| formula | space group | system | theory | result | experiment |
|---|---|---|---|---|---|
| hexagonal CoNiP | P-62m | - | SevenNet-0 (machine-learned potential) | lowest optical-branch frequency at the BZ center (negative for an imaginary mode) -83.98 1/cm | - |
| monoclinic hafnium(IV) oxide | P21/c | +3.38% [001]/[010] shear strain | DFT-PBEsol | lowest optical-branch frequency at the BZ center (negative for an imaginary mode) 112.2 1/cm; ε∞ (isotropic average) 4.948; directionally averaged long-wavelength refractive index 2.224 | HfO2 (monoclinic, P21/c): refractive index 1.88 (film, at 630 nm, sputtered 120 min, 410 nm thick, spectrophotometry); unstrained HfO2 (phase not stated): electronic permittivity 4 (from refractive index squared) |
| MoPd4 | I4/m | +3% biaxial strain in the (001) plane, other dimensions held | SevenNet-l3i5 (machine-learned potential) | lowest optical-branch frequency at the BZ center (negative for an imaginary mode) 90.04 1/cm | - |
| AlPtTi | P63/mmc | under uniaxial strain of +2.4% in the [11-20] direction | PET-MAD-S 1.6 (machine-learned potential) | lowest optical-branch frequency at the BZ center (negative for an imaginary mode) 75.35 1/cm | - |